Crystal & Symmetry & System & Functional & Result \\
\hline
Ga3PAs2 & Imm2 & (0 1 0) face, 11.8 Å film & r²SCAN & electron affinity (EA) 4.00 eV \\
Sr11In3Al4 & Fm-3m & - & GGA-PBEsol & DOS near E_F (about ±0.4 eV) 0.770 states/eV per atom \\